Computed values

diamond cubic Si in Fd$\bar{3}$m, no. 227, Ge on a lattice site neighboring a F interstitial, charge -1, C3v symmetry by r²SCAN (remark: may depend on the cell's size and k-points) → length of the defect's F-Si bond 1.875 Å, total spin magnetic moment 0 μ_B